With r2SCAN+rVV10, we obtain for a short-circuited NiAl/PbZr0.5Ti0.5O3/NiAl (001) heterostructure with Ni-terminated NiAl and with PbZr0.5Ti0.5O3 in the tetragonal P4mm phase (17 cation planes thick, ending in PbO, ordered alloy, CsCl-type NiAl strained to fit the film, abrupt single-domain model, planes counted from the interface that the polarization points away from) (remark: not checked against measurements) an average cation charge from Bader analysis in cation layer 7 of 1.40 e, an average cation charge from Bader analysis in cation layer 8 of 2.46 e, an average cation charge from Bader analysis in cation layer 9 of 1.40 e, an average cation charge from Bader analysis in cation layer 10 of 2.46 e, an average cation charge from Bader analysis in cation layer 11 of 1.40 e and an average cation charge from Bader analysis in cation layer 12 of 2.46 e. With LAK on r2SCAN geometries, we obtain for an O atom (bonded to 3 In and 1 Zn; 2.83 Å from the defect) at interstitial H (charge -1; as a hydroxyl; nearest metals In at 2.5 Å, In at 2.5 Å, Zn at 2.5 Å, In at 2.8 Å and In at 3.0 Å) in non-crystalline In–Ga–Zn oxide with [In]:[Ga]:[Zn] = 4:1:1 (remark: such values missed their lab check; a learned potential made the glass; metals trap two of the electrons, and in HSE06 such forms are almost never as stable as charge +1; includes a lasting rearrangement of the glass) a C_Q (e²qQ/h) of ¹⁷O of 3.23 MHz. With LAK on r2SCAN geometries, we obtain for a Zn atom (bonded to 4 O at 1.94 to 2.02 Å) in amorphous Ga-Zn oxide (Ga:Zn = 5:1) (defect-free, quenched sample 3) (remark: such values missed their lab check; a learned potential made the glass) a ⁶⁷Zn NMR quadrupolar coupling parameter C_Q of 32.4 MHz. With LAK on r2SCAN geometries, we obtain for carbon-doped AlP (F-43m) with a dopant concentration of 3.8×10²⁰ atoms/cm³ (1.56% of the phosphorus replaced) (periodically repeated neutral dopants, lattice constants fixed at the undoped r2SCAN values, no SOC) (remark: the same calculation in HSE06 missed its lab check) a plasma effective mass of holes (undoped host, rigid bands, same carrier density) of 0.660 m₀ and an unscreened free-carrier plasma energy from rigid emptying of the undoped host's valence bands to the same hole concentration of 0.891 eV. With detailed balance with unit sticking on r2SCAN+rVV10//rev-vdW-DF2, we obtain for CH3CH(CH3)NCCH2 on Al/Cu-terminated η2-CuAl(001) (axis setting b < c < a) (remark: the same calculation in rev-vdW-DF2 missed its lab check on binding energies) a log10 of the thermal desorption rate constant k_des in s⁻¹ at 200 °C of -9.6, a log10 of the thermal desorption rate constant k_des in s⁻¹ at 300 °C of -4.6 and a log10 of the thermal desorption rate constant k_des in s⁻¹ at 400 °C of -1.1. Calculations on P substituting for Si at the coincidence interface of C54 TiSi2(001) with N-terminated TiN(111) (substituting for Si 2.7 Å from the interface plane, one solute atom per 1.38 nm², matched at 7:19 surface cells, rotated by 4.2°, TiN strained by -3.1% and -3.6%, with a the shortest axis and c the longest) with r2SCAN (remark: not checked against measurements; an idealized interface, with no sites tried inside the TiN; may depend strongly on the coverage) yield a segregation energy from substitutional solution in the TiSi2 bulk (negative when the solute is bound) of 0.04 eV. Calculations on Li on Mg's site next to N on O's site in MgO in Fm-3m (charge 0, spin 1, about C2v symmetry, nucleus: O with 6 Mg at 2.09 to 2.13 Å, 2.96 Å from the atom with the most spin, mean of 4 alike) with PBEsol on HSE06 geometries (remark: the sign means little, as η is near 1) yield a ¹⁷O quadrupolar coupling constant C_Q of -0.58 MHz. Calculations on one impact of a neutral 35 eV Ar atom on clean (110)-oriented molybdenum surface (0° off normal, aimed 0.1 Å from the uppermost Mo, initial line of flight 0.10 Å from top Mo and 1.47 Å from Mo at depth 2.1 Å, T_sub = 0 K, at the time step with the largest force on the projectile) with r2SCAN (remark: not checked against measurements; one trajectory, not a mean) yield a potential energy change ΔE_pot from the resting slab and far-off projectile of 25.92 eV. With r2SCAN+rVV10, we obtain for the etch step *InF2 + F2(g) → *InF2-F + F (on 1 As and 1 In) (F2 splitting its F-F bond; once the site has reacted with 2 F2) on clean (110) surface of InAs (surface unit cell of 1.57 nm²) a bond length of the newly formed In–F bond in the product state of 1.95 Å. Calculations on the reaction OH(surface) + HCl(g) → Cl(surface) + H2O(g) on α-quartz SiO2(10-10) with 7.6 vicinal silanols per nm², after replacing 0.8 OH per nm² by Cl (surface unit cell of 1.31 nm²) with HSE06//r2SCAN+rVV10 (remark: not checked against measurements) yield a mean ΔE_rxn from zero up to this coverage of 0.57 eV. Calculations on a Si atom (in H8NSi3; bonded to 3 H and N; Si-N 1.84 Å) of reacted trisilylamine (split into H8NSi3 (on Ga and O) and H (on Ga)) on beta-Ga2O3 (010) (clean surface) (θ = 0.73 nm⁻²) with PBEsol ΔSCF on r2SCAN+rVV10 geometries (remark: its lab check passed, but had no case like this; the surface is metastable, as it has a lower form; other products may be lower) yield a BE(Si 2p3/2) relative to E_vac of the surface prior to adsorption (single-line experimental calibration) of 107.47 eV. Calculations on the zinc–carbon complex (Zn(Al)–C(N)) in wurtzite AlN in #186 (charge -1, spin 1/2, about C3v symmetry, nucleus: N with 4 Al at 1.88 to 1.92 Å, 2.97 Å from the atom with the most spin, mean of 3 alike) with HSE06 yield an a_iso(¹⁴N) of 6.00 MHz, a dipolar hyperfine coupling T of ¹⁴N (A∥ = A_iso + 2T) of 1.88 MHz, a ¹⁴N NQCC of 0.11 MHz, a η_Q of 0.09, a spin-up minus spin-down electron count in the atom's Voronoi cell of 0.034 electrons and a PAW-sphere s spin population of the atom of 0.002 electrons. With harmonic transition-state theory on RPBE//rev-vdW-DF2, we obtain for CH2CC(ads) → CHCC(ads) + H(ads) on Ti5Si3(0001) with mixed Si/Ti termination (remark: the program warned about an electronic state) a log10 k_fwd (s⁻¹) at 200 °C of 2.7, a log10 k_fwd (s⁻¹) at 300 °C of 4.5, a log10 k_fwd (s⁻¹) at 400 °C of 5.7 and a log10(k_rev/s⁻¹) at 300 °C, per site at unit coverages of -4.4. Calculations on cobalt on the titanium site in anatase (TiO2) (charge +2, spin 3/2, about C1 symmetry, nucleus: Ti with 6 O at 1.86 to 2.32 Å, 3.13 Å from the atom with the most spin) with PBEsol on HSE06 geometries (remark: a lower, rearranged state exists; another electronic state than HSE06's) yield a spin-up minus spin-down electron count in the atom's Voronoi cell of -0.012 electrons. With r2SCAN, we obtain for GaSb (F-43m) with Be on 1.56% of the Ga sites (2.7×10²⁰ cm⁻³) (periodic array of neutral dopants, at the undoped r2SCAN+rVV10 lattice, no spin-orbit coupling) (remark: not checked against measurements) a Fermi level position below the valence band maximum of the undoped host at the same hole concentration with a jellium background of 0.163 eV. Calculations on a hexagonal wurtzite Al0.67Sc0.33N(0001) slab between the Ti-terminated (111) surfaces of two TiN electrodes shorted together (8 cation planes thick, ordered alloy with zigzag chains of the rarer cation, rock-salt TiN strained to fit the film, abrupt single-domain model, with Ru in place of the metal of the electrode's first plane at its top interface, polarized away from the top interface, at the interface that the polarization points away from) with r2SCAN+rVV10 (remark: not checked against measurements; the electrode is strained by up to 5.6%; an electrode reconstructed) yield an Al(film)–Ru(electrode) contacts per unit interface area of 21.7 per nm², a shortest Al(film)–Ru(electrode) distance of 3.06 Å and a mean contact distance between the film's aluminum and the electrode's ruthenium atoms of 3.08 Å. Calculations on rhodium diffusion via vacancies in MoP in #187 (Mo-site substitutional–vacancy pair, vacancy also on the Mo site) with r2SCAN (remark: not checked against measurements; activation energies built on it missed their lab check) yield a barrier to migration parallel to the (001) plane of 3.83 eV, an E_m (3D), upper bound of 5.30 eV and a highest saddle-point energy for solute jumps, relative to the most stable solute–vacancy pair of 1.52 eV. Calculations on the etch step (*Ge)2(*GeI)GeI + F2(g) → (*Ge)2GeIF + *GeIF (F2 breaking the Ge-Ge dimer bond) on I-Ge(100) surface (2×1, 1 I on each dimer atom) (1.28 nm² supercell) with r2SCAN+rVV10 (remark: not checked against measurements) yield an energy change on forming the product from the separated reactants of -5.22 eV and an E(product) − E(separated reactants) at the best site found of -5.30 eV. Calculations on a bilayer of BiTeBr (Te-Bi-Br from the bottom) in AbC BaC stacking (stacking written from the bottom layer up, anion sites capitalized) with optB86b-vdW (remark: not checked against measurements; sensitive to the choice of valence shells) yield a relative energy ΔE (reference: AbC AcB stacking) of -4.01 meV per unit cell and a vertical separation between the closest atomic planes of neighboring layers of 3.061 Å. Calculations on the platinum interstitial in α-Al2O3 (charge state +4) with r2SCAN (remark: such values missed their lab check; metastable, as the same atoms form a lower defect) yield an initial-state O 1s core-level shift (CLS) in binding energy vs. pristine bulk, mean over 6 atoms 2.0 Å from the defect centre of 3.57 eV and an initial-state O 1s BE shift vs. pristine bulk (one atom, 3.3 Å from defect center) of 1.65 eV. Calculations on gaseous La(C12H19)3 (C12H19 has SMILES Cc1c(C)c(C)[c-](C(C)C)c1C) (from the crystal with space group C2/c, Z = 4 per primitive cell) with rev-vdW-DF2 yield a dipole moment of 0.33 D and an average La-C bond distance of 2.921 Å. With rev-vdW-DF2, we obtain for the band of the bend of GeH bonded to three Si (2 modes per cell) at the reacting site after the step SnH4(g) → SnH3* + H* (at neighbouring atoms of two dimers in one row (bare Ge and bare Ge)) on clean Si(001)-2×1 (2.4 nm² cell) (remark: not checked against measurements; the product may have lower forms) an infrared intensity per cell for polarization perpendicular to the surface of 0.3 km/mol. Calculations on the reaction Hf(CH3O)(MeCp)2(CH3)* → Hf(MeCp)2(CH3)* + CH3O* on Hf/N-terminated HfN(100) with rev-vdW-DF2 (remark: this method missed its lab check) yield an E_a from the adsorbed reactant of 0.96 eV and an apparent activation energy relative to the gas-phase reactant of -1.30 eV. With DD-r2SCAN, we obtain for N on O's site in monoclinic ZrO2 in P21/c (on the O site with 3 Zr neighbours at a mean 2.09 Å, net spin 1 μB at charge 0 and 0 μB at charge -1, in a metastable form at charge -1) (remark: one charge is never the lowest (negative U); such values missed their lab check) a vertical photoluminescence energy for electron capture at charge 0 of 2.31 eV and a vertical defect-to-conduction-band transition energy, initial charge -1 of 4.69 eV.